First-principles data

Crystal; Method; O coverage [ML]
O/W(110) after exposure to 10 L of O2 at 300 K; kinetic Monte Carlo on r²SCAN; 0.26